We ran r2SCAN ΔSCF on r2SCAN+rVV10 geometries on a C atom (in C2H4O; bonded to 3 H and C) of reacted MeCHO (inserted into a surface Si-O bond) on SiO2 (amorphous, 4.1 surface OH per nm²) (surface concentration Γ = 0.69 nm⁻²) (remark: not checked against measurements; one small patch, and a learned potential made the glass; the surface is metastable, as it has a lower form; other products may be lower) and found that its core-level C 1s binding-energy shift (relative to C bonded to 3 H and C in gaseous MeCHO) is -1.01 eV, its initial-state part of the C 1s shift (relative to C bonded to 3 H and C in gaseous MeCHO) is -0.07 eV and its final-state (screening) part of the C 1s shift (relative to C bonded to 3 H and C in gaseous MeCHO) is -0.94 eV.